Computed values

NiCo2Au3O6 [C2/m] | hybrid DFT (HSE06) (remark: not the ground state; doubtful: the cell and its end members may not have kept one structure) | energy relative to the composition-weighted average of AuCoO2 and AuNiO2 in their R-3m forms: -34.98 meV/atom
Ni2CoAu3O6 [C2/m] | DFT (PBEsol) (remark: not the ground state; doubtful: the cell and its end members may not have kept one structure) | energy relative to the composition-weighted average of AuCoO2 and AuNiO2 in their R-3m forms: -0.621 meV/atom